Calculated properties

[ωB97X-D3(BJ)] the gas-phase ligand exchange GaH2(CH3) + SiH4 → GaH3 + SiH3CH3: Ga–H internuclear separation for the new bond in the first-listed product = 1.57 Å, Ga-H Mayer BO (bond formed, product 1) = 0.96, net atomic charge of Ga in the first product by Hirshfeld partitioning = 0.40 e, length of the newly formed Si–C bond in the second product = 1.87 Å, MBO(Si–C) for the new bond in the second product = 1.10, partial atomic charge of silicon in the second product (Hirshfeld method) = 0.31 e